Computed values

Calculations on Na2ZnHfSeS3 (Cm, monoclinic) with DFT (LDA) yield a directionally averaged hole effective mass (harmonic mean) of 1.324 m0.
Calculations on AgCuF6 (R-3, rhombohedral) with SevenNet-l3i5 (machine-learned potential) (remark: doubtful: it relaxed to a cell whose proportions differ from the given one's by over 8%) yield a formation energy from the elements of -1.22 eV atom⁻¹.
With DFT (PBEsol), we obtain for W3Se4Te2 (P-3m1, trigonal) (remark: doubtful: it includes the strain energy of another functional's geometry) a formation energy from the elements of -0.13 eV atom⁻¹.
With evGW0@PBEsol, we obtain for MgCd3S4 (I-42m, tetragonal) a calculated VBM–CBM gap of 2.76 eV.
Calculations on Ba2LaLuPd4P4 (C2/m, monoclinic) with hybrid DFT (HSE06) yield a formation energy from the elements of -1.29 eV atom⁻¹.
Calculations on Hf2Si (I4/mcm, tetragonal) (biaxial ε_∥ = +2.4%, (001) plane) with DFT (LDA) yield a strain energy of 19.64 meV atom⁻¹ and an average in-plane stress (σ_xx + σ_yy)/2 (tensile > 0) of 7.216 GPa.
Calculations on HfMo5Ge2 (P-4m2, tetragonal) with DFT (PBEsol) yield a density of states N(E) averaged over approximately E_F ± 0.2 eV of 0.472 states/eV per atom, a VRH shear modulus G of 119.4 GPa, a Hill Young's modulus E_H of 305.3 GPa, an elastic stiffness c11 of 436.2 GPa, an elastic stiffness c12 of 132.4 GPa and an elastic stiffness c13 of 131.4 GPa.
Calculations on PtZnGa (P-62m, hexagonal) with PET-OMat-S (machine-learned potential) yield a lowest zone-center optical phonon frequency (negative if imaginary) of 72.83 1/cm.